Computed values

| Formula | Space group | Method | Remark | Result | experiment |
|---|---|---|---|---|---|
| Al4GaInN6 | Cm, No. 8 | DFT (r2SCAN) | - | Voigt–Reuss–Hill shear modulus 109.5 GPa; E_Hill 276.4 GPa; excess enthalpy over a mechanical mixture of Cmc21 GaAl2N3 and Cmc21 InAl2N3 13.18 meV/atom; VRH Poisson's ratio 0.263; Vickers hardness H_V from an empirical formula 16.53 GPa; polycrystalline longitudinal sound velocity 8.604 km/s | - |
| ordered K0.75Rb0.25TaO3 | C2, No. 5 | SevenNet-l3i5 (machine-learned potential) | - | Voigt–Reuss–Hill shear modulus 27.49 GPa; E_Hill 72.72 GPa; highest zone-center phonon frequency of the computed cell 850.8 cm⁻¹; excess enthalpy over a mechanical mixture of C2/m RbTaO3 and C2/m KTaO3 -0.163 meV/atom; VRH Poisson's ratio 0.323; polycrystalline longitudinal sound velocity 4.330 km/s | - |
| ordered BeZn2Te0.5SSe1.5 | Cm, No. 8 | PET-OMat-S (machine-learned potential) | - | Voigt–Reuss–Hill shear modulus 32.22 GPa; E_Hill 81.95 GPa; highest zone-center phonon frequency of the computed cell 515.0 cm⁻¹; excess enthalpy over a mechanical mixture of P1 Be2Zn4S3Se3 and P1 Be2Zn4Te3Se3 28.16 meV/atom; VRH Poisson's ratio 0.272; polycrystalline longitudinal sound velocity 4.717 km/s | - |
| CoCuSi2 | Pmc21 | PET-OMat-S (machine-learned potential) | doubtful: it relaxed to a cell whose proportions differ from the given one's by over 8% | Voigt–Reuss–Hill shear modulus 59.26 GPa; E_Hill 156.3 GPa | - |
| Nb4Hf2C5 | C2, No. 5 | PET-OMat-S (machine-learned potential) | - | Voigt–Reuss–Hill shear modulus 150.4 GPa; E_Hill 368.0 GPa | - |
| ordered Al0.5In0.5GaO3 | R3, No. 146 | DFT-PBEsol | - | Voigt–Reuss–Hill shear modulus 93.76 GPa; E_Hill 243.7 GPa; highest zone-center phonon frequency of the computed cell 667.1 cm⁻¹; excess enthalpy over a mechanical mixture of R-3 InGaO3 and R-3 AlGaO3 26.14 meV/atom; VRH Poisson's ratio 0.300; polycrystalline longitudinal sound velocity 7.260 km/s | - |
| PbMgSSe | R3m, No. 160 | SevenNet-0 (machine-learned potential) | - | Voigt–Reuss–Hill shear modulus 25.48 GPa; E_Hill 66.86 GPa; C11 83.83 GPa; C12 40.08 GPa; C13 45.18 GPa; C33 111.1 GPa | - |
| In3GaN4 | P-43m | DFT-PBE | - | Voigt–Reuss–Hill shear modulus 60.47 GPa; E_Hill 157.3 GPa; excess enthalpy over a mechanical mixture of F-43m InN and F-43m GaN 30.71 meV/atom; VRH Poisson's ratio 0.301; Vickers hardness H_V from an empirical formula 9.131 GPa; polycrystalline longitudinal sound velocity 5.694 km/s | - |
| Mo5W2 | R-3m, No. 166 | EAM (force field) | - | Voigt–Reuss–Hill shear modulus 133.0 GPa; E_Hill 347.1 GPa; C11 469.3 GPa; C12 205.8 GPa; C13 212.2 GPa; C33 464.6 GPa | - |
| ordered ScAl0.5Ga0.5O3 | Cm, No. 8 | SevenNet-l3i5 (machine-learned potential) | - | Voigt–Reuss–Hill shear modulus 69.28 GPa; E_Hill 180.0 GPa; highest zone-center phonon frequency of the computed cell 730.0 cm⁻¹; VRH Poisson's ratio 0.299; polycrystalline longitudinal sound velocity 7.814 km/s; polycrystalline shear wave velocity 4.184 km/s | - |
| anatase-type ZrO2 | I41/amd | MACE-MPA-0 (machine-learned potential) | - | Voigt–Reuss–Hill shear modulus 29.21 GPa; E_Hill 82.39 GPa; C11 265.8 GPa; C12 105.4 GPa; C13 114.7 GPa; C33 190.2 GPa | ZrO2 (monoclinic, P21/c): shear modulus = 96.3 GPa (polycrystal, 298 K); ZrO2 (phase not stated): Young's modulus = 210 GPa (ceramic, sintered) |
| ordered Cd0.75Zn0.25Se | Cm, No. 8 | Stillinger-Weber (force field) | - | Voigt–Reuss–Hill shear modulus 31.60 GPa; E_Hill 80.10 GPa; VRH Poisson's ratio 0.268; polycrystalline longitudinal sound velocity 4.196 km/s; polycrystalline shear wave velocity 2.364 km/s; Debye temperature from elastic constants 263.0 K | - |
| ilmenite NiTiO3 | R-3 | DFT-PBE | - | Voigt–Reuss–Hill shear modulus 79.07 GPa; E_Hill 207.0 GPa; C11 312.4 GPa; C12 159.2 GPa; C13 112.6 GPa; C33 251.5 GPa | - |
| In7P5As2 | R3m | PET-OMat-S (machine-learned potential) | - | Voigt–Reuss–Hill shear modulus 29.34 GPa; E_Hill 74.69 GPa; C11 100.2 GPa; C12 35.37 GPa; C13 28.67 GPa; C33 107.7 GPa | - |
| GaIn5Se5S | Cm, No. 8 | PET-OMat-S+D3(BJ) (machine-learned potential) | - | Voigt–Reuss–Hill shear modulus 16.06 GPa; E_Hill 40.56 GPa; VRH Poisson's ratio 0.263 | - |
| ordered Cd0.25Mg0.5Zn0.25O | Amm2, No. 38 | MACE-MPA-0 (machine-learned potential) | - | Voigt–Reuss–Hill shear modulus 27.51 GPa; E_Hill 75.19 GPa; highest zone-center phonon frequency of the computed cell 565.2 cm⁻¹; excess enthalpy over a mechanical mixture of Amm2 CdZn3O4 and Amm2 CdMg3O4 -1.585 meV/atom; VRH Poisson's ratio 0.366; polycrystalline longitudinal sound velocity 5.508 km/s | - |